Calculated properties

1. Y4Ir2Pd in R-3m: vdW-DF-C09 (remark: doubtful: it includes the strain energy of another functional's geometry) enthalpy of formation -0.82 eV/atom